DFT results

We ran PBEsol on orthorhombic GeLa₂Sn₂ [Cmcm] and found that its DOS near EF (about ±0.2 eV) is 0.732 states/eV per atom.
When tetragonal BaCu₂GeSn [I4mm] (+1.2% (001) biaxial strain) is calculated with PBEsol, the DOS near EF (about ±0.2 eV) is 0.419 states/eV per atom, the energy relative to the unstrained structure is 2.195 meV atom⁻¹ and the average in-plane stress (tensile positive) is 1.373 GPa.
When rhombohedral C₃NV₂Zr₂ [R-3m] is calculated with TPSS, the DOS near EF (about ±0.2 eV) is 0.547 states/eV per atom.
When trigonal NbS₂Se₄Sn₂ [P3m1] (+2.4% (0001) biaxial strain) is calculated with SCAN+rVV10, the DOS near EF (about ±0.2 eV) is 0.556 states/eV per atom and the average in-plane stress (tensile positive) is 2.792 GPa.
When cubic CoHfMnRh [F-43m] is calculated with LDA, the DOS near EF (about ±0.2 eV) is 0.576 states/eV per atom, the mean carrier speed at the Fermi energy is 2.992 10⁵ m/s, the spin polarisation in the vicinity of the Fermi level is -3.07 % and the maximum local spin moment is 3.490 Bohr magnetons.
When cubic AlNiTi₆ [Pm-3] is calculated with optPBE-vdW, the DOS near EF (about ±0.2 eV) is 1.444 states/eV per atom.
We ran r²SCAN on orthorhombic Al₄Co₂TaTi [Pmm2] and found that its DOS near EF (about ±0.2 eV) is 0.338 states/eV per atom.
When tetragonal Ta₅V₄ [I4/mmm] is calculated with PBEsol, the DOS near EF (about ±0.2 eV) is 1.470 states/eV per atom.
When monoclinic CaLaTe₄Y₂ [P2/m] (uniaxial strain ∥ [001]: +1.6%) is calculated with BEEF-vdW, the DOS near EF (about ±0.2 eV) is 0.606 states/eV per atom, the energy relative to the unstrained structure is 1.038 meV atom⁻¹ and the axial stress under uniaxial loading (tensile positive) is 0.622 GPa.
When hexagonal GaInLa₄N₂ [P-6m2] is calculated with r²SCAN, the DOS near EF (about ±0.2 eV) is 0.937 states/eV per atom, the modulus of rigidity (Hill average) is 11.87 GPa, the VRH-averaged elastic modulus E is 33.52 GPa, the elastic constant C11 is 71.53 GPa, the elastic constant C12 is 60.43 GPa and the elastic constant C13 is 52.55 GPa.
We ran PBEsol on tetragonal Cu₇Pb [I4/mmm] and found that its DOS near EF (about ±0.2 eV) is 0.314 states/eV per atom, its modulus of rigidity (Hill average) is 31.20 GPa, its VRH-averaged elastic modulus E is 86.78 GPa, its elastic constant C11 is 175.4 GPa, its elastic constant C12 is 99.45 GPa and its elastic constant C13 is 124.8 GPa.
We ran HSE06 on hexagonal AlFe₆Ge [P-6m2] (NSP calculation) and found that its DOS near EF (about ±0.2 eV) is 0.713 states/eV per atom.
When rhombohedral As₅BGa₂In₂ [R3m] ((0001)-plane biaxial strain: -4.5%, cell clamped out of plane) is calculated with r²SCAN, the DOS near EF (about ±0.2 eV) is 0.027 states/eV per atom, the energy relative to the unstrained structure is 52.06 meV atom⁻¹ and the average in-plane stress (tensile positive) is -8.747 GPa.
When hexagonal AuHfZn₄ [P6/mmm] is calculated with HSE06, the DOS near EF (about ±0.2 eV) is 0.286 states/eV per atom.
We ran LDA on tetragonal MoPt₃Ti₄ [P4/mmm] and found that its DOS near EF (about ±0.2 eV) is 1.110 states/eV per atom.
We ran rSCAN on ZnGeAs2 [R3m] and found that its DOS near EF (about ±0.2 eV) is 0.129 states/eV per atom.